Calculated properties

Formula	Case	Functional	Remark	C_Q(¹⁷O) [MHz]
amorphous phase of InGaZnO₄ (3 K/ps quench)	O atom (bonded to 1 In, 1 Ga and 1 Zn at 1.87 to 2.12 Å), non-defective cell, melt-quench realization 3	LAK on r2SCAN geometries	such values missed their lab check; a learned potential made the glass	3.12